DFT results

- lonsdaleite germanium, under biaxial strain of +3% in the (11-20) plane: GFN1-xTB (tight binding) strain-induced change in total energy 17.17 meV/atom, average of the two in-plane principal stresses (tension taken as positive) 3.638 GPa
- Fe3PtNi2 in Cmmm, +2.4% shear strain between [001] and [100]: SevenNet-l3i5 (machine-learned potential) strain-induced change in total energy 1.500 meV/atom, shearing stress (τ) 1.636 GPa
- iron disilicide in Fm-3m, under biaxial strain of +1% in the (111) plane: MACE-MPA-0 (machine-learned potential) strain-induced change in total energy 1.676 meV/atom, average of the two in-plane principal stresses (tension taken as positive) 2.070 GPa
- C4Cl3CoO4Si in R3, +1.5% uniaxial strain along [11-20], other dimensions held: r²SCAN+rVV10 strain-induced change in total energy 0.208 meV/atom, uniaxial tensile stress (negative in compression) 0.229 GPa
- anatase TiO2 in I41/amd, -2% biaxial strain in the (001) plane: PET-OMat-S (machine-learned potential) strain-induced change in total energy 7.899 meV/atom, average of the two in-plane principal stresses (tension taken as positive) -5.140 GPa
- Pb5ZnSe6 in C2/m, +1% uniaxial strain along [001]: DFT-PBEsol strain-induced change in total energy 0.410 meV/atom, uniaxial tensile stress (negative in compression) 0.531 GPa
- Hf2P4Pd4Ti in Pm, [001] axis strained uniaxially by -0.75%: DFT-r2SCAN strain-induced change in total energy 0.639 meV/atom, uniaxial tensile stress (negative in compression) -1.643 GPa
- ordered Ge0.5Si0.5O2 in I41md, under biaxial strain of -3% in the (001) plane: DFT-r2SCAN strain-induced change in total energy 25.09 meV/atom, average of the two in-plane principal stresses (tension taken as positive) -16.71 GPa
- Cu2TaW3 in Cmmm, [010] axis strained uniaxially by +3%: EAM (force field) (remark: doubtful: it relaxed to a cell whose proportions differ from the given one's by over 8%) strain-induced change in total energy 10.89 meV/atom, uniaxial tensile stress (negative in compression) 7.591 GPa
- silica in P6322, [0001] axis strained uniaxially by -0.8%: rigid-ion Morse (force field) (remark: doubtful) strain-induced change in total energy 0.683 meV/atom, uniaxial tensile stress (negative in compression) -1.603 GPa
- Ag2Si2Sr in I4/mmm, under biaxial strain of -1% in the (001) plane: PET-OMAD-S (machine-learned potential) strain-induced change in total energy 1.296 meV/atom, average of the two in-plane principal stresses (tension taken as positive) -1.088 GPa
- CaCd3O4 in Cmmm, under biaxial strain of +0.5% in the (001) plane: DFT-r2SCAN strain-induced change in total energy 0.389 meV/atom, average of the two in-plane principal stresses (tension taken as positive) 1.113 GPa
- Nb5CrMn4 in P4/mmm, -4.5% biaxial strain in the (001) plane: PET-OMat-S (machine-learned potential) strain-induced change in total energy 82.60 meV/atom, average of the two in-plane principal stresses (tension taken as positive) -20.90 GPa
- icosahedral boron arsenide (B6As), applied [0001]–[11-20] shear of +1.5%: PET-MAD-S 1.6 (machine-learned potential) strain-induced change in total energy 0.979 meV/atom, shearing stress (τ) 2.257 GPa
- Bi2SSb2Te5 in P2/m, under biaxial strain of +1.5% in the (001) plane: rev-vdW-DF2 strain-induced change in total energy 2.772 meV/atom, average of the two in-plane principal stresses (tension taken as positive) 0.867 GPa
- Mg5P4Sr in P-3m1, applied [11-20]–[0001] shear of +2.25%: DFT-PBEsol strain-induced change in total energy 1.269 meV/atom, shearing stress (τ) 0.860 GPa